hafnium oxide (HfO₂) (space group Pca2₁, orthorhombic), (C_O + Hᵢ) complex, S = 1/2 center of charge 0 and roughly C1 symmetry, on the O site coordinated by 3 Hf at 2.10 Å on average | PBEsol on HSE06 geometries (remark: this charge is never the stable one; the electron may be partly the host's own) | net spin on all the C atoms: 0.60 electrons | net spin on all the H atoms: 0.05 electrons | net spin on all the Hf atoms: 0.12 electrons | net spin on all the O atoms: 0.23 electrons